Computed values

PBEsol on HSE06 geometries predicts that the H–C complex (H_i–C_B) in boron nitride (F-43m, No. 216) (Q = -1, S = 1/2, point group ~Cs) (remark: this charge is never the stable one) has a spin population summed over all B atoms of 0.25 electrons, a spin population summed over all C atoms of 0.34 electrons, a spin population summed over all H atoms of 0.02 electrons and a spin population summed over all N atoms of 0.40 electrons.
PBEsol on HSE06 geometries predicts that the O–B complex (O_C–B_C) in cubic diamond (carbon) (Q = 0, S = 1/2, point group ~Cs) has a spin population summed over all B atoms of 0.00 electrons, a spin population summed over all C atoms of 0.90 electrons and a spin population summed over all O atoms of 0.10 electrons.
r2SCAN on HSE06 geometries gives the F–B complex (F_N–B_Ga) in hexagonal gallium mononitride (defect charge +1, electron spin 1/2, point symmetry ~C1) (remark: this charge is never the stable one) a spin population summed over all B atoms of 0.00 electrons, a spin population summed over all F atoms of 0.12 electrons, a spin population summed over all Ga atoms of 0.50 electrons and a spin population summed over all N atoms of 0.38 electrons.